Task: estimate the HSE06-D3(BJ)//r2SCAN+rVV10 result for the reaction O-H* + Hf(NEtMe)4 → O-Hf(NEtMe)3* + HNEtMe (Hf(NEtMe)4 = tetrakis(ethylmethylamido)hafnium) on hydroxylated monoclinic HfO2(-111), with 2.3 terminal OH and 2.3 bridging OH per nm² (1.31 nm² cell) (remark: not checked against measurements).
Answer: reaction energy from the separated reactants to the adsorbed products -3.37 eV, reaction energy between isolated reactants and isolated products -2.89 eV, reaction energy from the separated reactants to the separated products, with the surface annealed -3.14 eV and energy required to desorb the gaseous product 0.48 eV

Task: estimate the transition-state theory on rev-vdW-DF2//r2SCAN+rVV10 result for the reaction [C6H5N]H* + Hf(NMe2)4 → [C6H5N]Hf(NMe2)3* + HNMe2 (Hf(NMe2)4 = tetrakis(dimethylamido)hafnium) at a full inhibitor layer of aniline (bound by aniline → C6H6N* + ½ H2; 2.7 per nm²), less one molecule per cell, on clean W(110) surface (1.48 nm² cell, gas at 10 Pa) (remark: not checked against measurements; its electronic state is in doubt; with estimated vibrations).
Answer: base-10 logarithm of the per-site net rate in s⁻¹ at 150 °C, assuming no competing reactions -1.7, base-10 logarithm of the per-site net rate in s⁻¹ at 250 °C, assuming no competing reactions -2.6 and base-10 logarithm of the per-site net rate in s⁻¹ at 350 °C, assuming no competing reactions -3.3

Q: What does transition-state theory on r2SCAN+rVV10 give for the reaction HfCl4 → HfCl3* + Cl* at a full inhibitor layer of benzoic acid (bound by PhCOOH → C7H5O2* + ½ H2; 5.4 per nm²), less one molecule per cell, on clean Cu(111) surface (1.48 nm² cell, gas at 10 Pa) (remark: not checked against measurements; from a constrained structure, not a true saddle; the inhibitors move aside, over an unknown barrier; the top may be a constrained point on the way into the layer; with estimated vibrations)?
A: The log10 of the frequency factor for reaction of the adsorbed molecule in s⁻¹ at 250 °C is 13.1 and the log10 of the rate constant from the adsorbed state in s⁻¹ at 250 °C is 3.4.

Task: estimate the rev-vdW-DF2//r2SCAN+rVV10 result for the reaction NiCp2 → Ni(C5H5)* + C5H5* (NiCp2 = bis(cyclopentadienyl)nickel) at a full inhibitor layer of aniline (bound by aniline → C6H6N* + ½ H2; 4.5 per nm²) on bare TiN(100) slab (1.78 nm² cell) (remark: not checked against measurements; from a constrained structure, not a true saddle; its electronic state is in doubt).
Answer: activation barrier from the adsorbed state 7.89 eV

Task: estimate the transition-state theory on r2SCAN+rVV10 result for the reaction WCl4* + H2 → WHCl3* + HCl on methylated amorphous SiO2 model of SiOCH (2.8 × 10¹⁴ Si-CH3/cm², 1.4 × 10¹⁴ OH/cm²) following chemisorption by O-H* + WCl5 → O-WCl4* + HCl (1.45 nm² cell, gas at 10 Pa) (remark: not checked against measurements; one patch of a glass that a learned potential made; the reference surface relaxed to a lower form; the slab may have a lower form).
Answer: base-10 logarithm of the per-site net rate in s⁻¹ at 150 °C, assuming no competing reactions -8.8, base-10 logarithm of the per-site net rate in s⁻¹ at 250 °C, assuming no competing reactions -6.6, base-10 logarithm of the per-site net rate in s⁻¹ at 350 °C, assuming no competing reactions -5.2 and base-10 logarithm of the per-site net rate in s⁻¹ at 450 °C, assuming no competing reactions -4.1

Q: What does r2SCAN+rVV10 give for the reaction Hf(NMe2)4 → C8H23HfN4* + H* (by C-H scission; Hf(NMe2)4 = tetrakis(dimethylamido)hafnium) at a full inhibitor layer of diethyl disulfide (bound by Et2S2 → 2 C2H5S*; 2.5 per nm²), less one molecule per cell, on clean Ru(0001) surface (1.57 nm² cell) (remark: not checked against measurements; no path to this product was searched)?
A: The reaction energy from the separated reactants to the adsorbed products is -1.89 eV.